Computed values

[r2SCAN+rVV10 on rev-vdW-DF2 geometries] pristine Al(111), ordered monolayer of the carboxylic acid C12H24O2 (R-COOH → RCOO* + ½ H2, R = undecyl), 3.63 molecules per square nanometre, with 1 in the computational cell (remark: this kind of calculation missed its lab check; such changes were mostly too negative; a thicker slab binds a little more weakly): work-function modification Δϕ due to the coating = -1.50 eV
[r2SCAN+rVV10 on rev-vdW-DF2 geometries] pristine Ru(0001), ordered monolayer of the sulfonic acid C10H5F17O3S (R-SO3H → RSO3* + ½ H2, R = 1H,1H,2H,2H-perfluorodecyl), 2.65 molecules per square nanometre, with 1 in the computational cell (remark: this kind of calculation missed its lab check; such changes were mostly too negative): work-function modification Δϕ due to the coating = -0.79 eV
[rev-vdW-DF2] pristine Co(0001), ordered monolayer of the thiol C12H10S (R-SH → RS* + ½ H2, R = biphenyl-4-yl), 3.81 molecules per square nanometre, with 2 in the computational cell (remark: this kind of calculation missed its lab check; such changes were mostly too negative): work-function modification Δϕ due to the coating = -1.47 eV
[optB88-vdW on rev-vdW-DF2 geometries] bare AlN(10-10), ordered monolayer of the phosphonic acid C6H6F9O3P (R-PO(OH)2 → RPO3H* + H*, R = 1H,1H,2H,2H-perfluorohexyl, H* on a surface anion), 3.24 molecules per nm², 1 per cell (remark: this kind of calculation missed its lab check; such changes were mostly too negative; protons moved, so the layer isn't quite the equation's product): coating-induced work function change Δφ from the vacuum level shift under flat-band conditions = 2.62 eV